DFT results

Q: What does r²SCAN on r²SCAN+rVV10 geometries give for a surface O atom (bonded to Hf, and to Mo of the adsorbate; level with the adsorbate-free surface's top heavy atom) beside the adsorbed product of the step O-H* + MoO2Cl2 → O-MoO2Cl* + HCl on a-HfO2 functionalized with OH at 6.7 groups/nm² (coverage 0.84 per nm²) (remark: one small patch, and a learned potential made the glass; the product may have lower forms)?
A: The ground-state QTAIM charge of O is -1.05 e and the QTAIM charge of O in the presence of the core hole, including the hole's charge is -0.66 e.

Task: estimate the r²SCAN on r²SCAN+rVV10 geometries result for a surface O atom (bonded to H and Si, and to Ge of the adsorbate; donating an H bond to O; level with the adsorbate-free surface's top heavy atom) beside intact adsorbed GeF4 on low-cristobalite SiO2 (101) facet terminated by single silanols at 4.9/nm² (coverage 0.61 per nm²) (remark: at best metastable, as a reacted form is lower).
Answer: ground-state QTAIM charge of O -1.46 e and QTAIM charge of O in the presence of the core hole, including the hole's charge -0.91 e

Task: estimate the r²SCAN on r²SCAN+rVV10 geometries result for an O atom (bonded to H and C; donating an H bond to O) of intact adsorbed CF3COOH on bare α-Al2O3 (0001) substrate (coverage 0.73 per nm²) (remark: at best metastable, as a reacted form is lower; a bond of the surface opens).
Answer: ground-state QTAIM charge of O -1.25 e, QTAIM charge of O in the presence of the core hole, including the hole's charge -0.73 e and increase in the adsorbate's Bader electron population with the core hole (an overestimate of the charge transfer) 0.25

Task: estimate the r²SCAN on r²SCAN+rVV10 geometries result for a surface O atom (bonded to 3 Zr, and to Hf of the adsorbate; 0.3 Å below the adsorbate-free surface's top heavy atom) beside intact adsorbed HfCp(NMe2)3 on pristine monoclinic ZrO2(-111) (coverage 0.75 per nm²).
Answer: ground-state QTAIM charge of O -1.37 e and QTAIM charge of O in the presence of the core hole, including the hole's charge -0.84 e

Task: estimate the DFT (r2SCAN) result for Hf on In's site next to a vacancy of Ga in InGaZnO4 (space group P2/m) (Ga and Zn ordered in rows, charge -2, on the In site with 6 O at 2.15 to 2.21 Å, atom: O with 1 Ga at 1.80 Å and 2 Zn at 1.88 to 2.01 Å, 2.2 Å from the defect).
Answer: O Bader charge q (ground state) -1.26 e and defect-induced change in the Bader charge on oxygen 0.04 e